Calculated properties

amorphous La2O3, reaction La-O + HBr → La-Br + H-O of one molecule with one La-O bond, at one 2.46 Å bond picked as typical, with the attacked La bonded to 7 O, and the leaving O to 4 La at angles of 104°, 106° and 135° to the bond, in the product
functional: r2SCAN+rVV10
remark: a learned potential made the glass; other bonds change too; the molecule falls apart with no barrier; the attacked bond doesn't fully break
Bader charge of the attacked La: 2.09 e
Bader charge of the leaving O: -1.33 e
Bader charge of the molecule's Br: -0.73 e
Bader charge of the transferred H: 0.55 e

glassy La₂Si₂O₇, reaction La-O + HBr → La-Br + H-O of one molecule with one La-O bond, at one 2.64 Å bond picked for a low product, with the attacked La bonded to 9 O, and the leaving O to 3 La at angles of 95° and 138° to the bond, before the molecule comes
functional: r2SCAN+rVV10
remark: a learned potential made the glass
Bader charge of the attacked La: 2.23 e
Bader charge of the leaving O: -1.31 e